Computed values

SrHfIr2Al (I-4m2)
functional: DFT-r2SCAN
electronic DOS in a window of about ±0.4 eV centered on the Fermi energy: 0.488 states/eV per atom

GeSi3C3Sn (P1), As on the C site (site 6 of 6), 1-in-12 replacement
functional: r2SCAN+SOC
electronic DOS in a window of about ±0.4 eV centered on the Fermi energy: 0.132 states/eV per atom

VCuGa2 (P4/mmm), neutral vanadium on the Cu site, 32-atom host supercell
functional: HSE12s
electronic DOS in a window of about ±0.4 eV centered on the Fermi energy: 0.230 states/eV per atom

La2Au6Al (P-3m1)
functional: DFT-HSE06
electronic DOS in a window of about ±0.4 eV centered on the Fermi energy: 0.389 states/eV per atom

Sr2Zn4AlGe3 (P-4m2), neutral Zn vacancy (site 1 of 3), 30-atom cell
functional: DFT-r2SCAN
electronic DOS in a window of about ±0.4 eV centered on the Fermi energy: 0.266 states/eV per atom

TiMoPd6 (Pmm2)
functional: rMS-RPBEl
electronic DOS in a window of about ±0.4 eV centered on the Fermi energy: 0.649 states/eV per atom

MgAgPdZn (Pmmm)
functional: SG4
electronic DOS in a window of about ±0.4 eV centered on the Fermi energy: 0.350 states/eV per atom

Pd5Au2Ag (Pbam), neutral missing Au atom, 32-atom host supercell
functional: DFT-PBEsol
electronic DOS in a window of about ±0.4 eV centered on the Fermi energy: 1.118 states/eV per atom